Q: What does binary-encounter-Bethe (BEB) theory on G0W0 levels//ωB97X-D3(BJ) give for gaseous CoHCl (name: chlorohydridocobalt) (remark: not checked against measurements)?
A: The electron-impact ionization rate coefficient (Maxwellian electrons, kT = 2 eV) is 1.6e-16 m³/s, the electron-impact ionization rate coefficient (Maxwellian electrons, kT = 3 eV) is 1.4e-15 m³/s, the electron-impact ionization rate coefficient (Maxwellian electrons, kT = 5 eV) is 9.8e-15 m³/s and the electron-impact ionization rate coefficient (Maxwellian electrons, kT = 10 eV) is 5.1e-14 m³/s.

Task: estimate the binary-encounter-Bethe (BEB) theory on G0W0 levels//ωB97X-D3(BJ) result for gaseous TiCl2(OH)2 (name: dichlorodihydroxotitanium) (remark: not checked against measurements).
Answer: electron-impact ionization rate coefficient (Maxwellian electrons, kT = 2 eV) 2.3e-16 m³/s, electron-impact ionization rate coefficient (Maxwellian electrons, kT = 3 eV) 2.3e-15 m³/s, electron-impact ionization rate coefficient (Maxwellian electrons, kT = 5 eV) 1.7e-14 m³/s and electron-impact ionization rate coefficient (Maxwellian electrons, kT = 10 eV) 9.5e-14 m³/s

Q: What does binary-encounter-Bethe (BEB) theory on Hartree-Fock orbitals with an ωB97M-V threshold give for gaseous Te(NEt2)(OH) (name: (diethylamido)(hydroxo)tellurium) (remark: not checked against measurements)?
A: The electron-impact ionization rate coefficient (Maxwellian electrons, kT = 2 eV) is 8.2e-16 m³/s, the electron-impact ionization rate coefficient (Maxwellian electrons, kT = 3 eV) is 5.1e-15 m³/s, the electron-impact ionization rate coefficient (Maxwellian electrons, kT = 5 eV) is 2.8e-14 m³/s and the electron-impact ionization rate coefficient (Maxwellian electrons, kT = 10 eV) is 1.4e-13 m³/s.

Task: estimate the binary-encounter-Bethe (BEB) theory on G0W0 levels//ωB97X-D3(BJ) result for gaseous Zn(allyl)Cl (name: (allyl)chlorozinc) (remark: not checked against measurements).
Answer: electron-impact ionization rate coefficient (Maxwellian electrons, kT = 2 eV) 3.7e-16 m³/s, electron-impact ionization rate coefficient (Maxwellian electrons, kT = 3 eV) 3e-15 m³/s, electron-impact ionization rate coefficient (Maxwellian electrons, kT = 5 eV) 1.9e-14 m³/s and electron-impact ionization rate coefficient (Maxwellian electrons, kT = 10 eV) 9.9e-14 m³/s